Calculated properties

* LiAgH₂F₄ (P2/m): SevenNet-l3i5 (machine-learned potential) E_mix (ref. AgHF₂ and LiHF₂, both R-3m) 16.84 meV/atom